DD-PBE0 on HSE06 geometries gives Be_i–Fe_Ga in α-gallium nitride (charge +1, spin 2, about Cs symmetry, nucleus: Ga with 4 N at 1.92 to 1.96 Å, 3.15 Å from the atom with the most spin, mean of 2 alike) (remark: the isotropic part lacks core polarization) an isotropic hf interaction constant a of ⁶⁹Ga of 12.0 MHz and a b(⁶⁹Ga) (axial hf term, A∥ = a + 2b) of 1.21 MHz.